Simulation summary

The complex formed by substitutional silicon on the hafnium site and substitutional strontium on the hafnium site in polar orthorhombic HfO2 [Pca2_1, #29] was studied in PBE0, where its pairing energy (positive means attraction) for (Si(Hf)–Sr(Hf))^-2 formed from Si(Hf)^0 + Sr(Hf)^-2 equals 0.87 eV.